tetragonal FeZr3 [No. 123] by EAM (force field) → G_Hill 37.47 GPa, isotropic Young's modulus in the Voigt–Reuss–Hill (VRH) scheme 101.3 GPa, elastic stiffness coefficient c11 151.2 GPa, elastic stiffness coefficient c12 87.11 GPa, elastic stiffness coefficient c13 107.0 GPa, elastic stiffness coefficient c33 123.5 GPa
monoclinic Zr2Sc2N3 [No. 12] by PBEsol (remark: without LO-TO splitting) → highest Γ-point phonon frequency 553 1/cm
NaLaTiO4 [P4/nmm], (100) surface, 5.6 Å film by HSE06 → theoretical smallest valence-to-conduction band gap at the same k-point 4.246 eV
orthorhombic barium metaniobate [No. 55], substitutional Pb impurity at the Nb site, 25% Pb by DD-RSH-CAM (remark: doubtful) → net spin magnetic moment per cell 1 μ_B
triclinic Sn4Mg2Sr [No. 2], substitutional Ga impurity at the Sn site (site 4 of 4), 1 in 16 by HSE06 → D(E) averaged from about 0.4 eV below to about 0.4 eV above EF 0.320 states/eV per atom
trigonal ordered Sn0.0625Si0.4375Ge0.5 [No. 156], neutral Sn-on-Si antisite (site 1 of 3), 32-atom cell, from the pure elements by HSE06 (remark: doubtful: it includes the strain energy of another functional's geometry) → E_form 0.28 eV
tetragonal Zn2Pd9Hf [No. 123], substitutional Ga impurity at the Zn site, 1 in 4 by BEEF-vdW → D(E) averaged from about 0.4 eV below to about 0.4 eV above EF 0.780 states/eV per atom
SrHfO3 [R-3], neutral Li interstitial, 30-atom cell by WC (remark: doubtful: the k-mesh, or the interpolation on it, may be too coarse) → net spin magnetic moment per cell 0.125 μ_B, largest local magnetic moment (spin contribution) 0.005 μ_B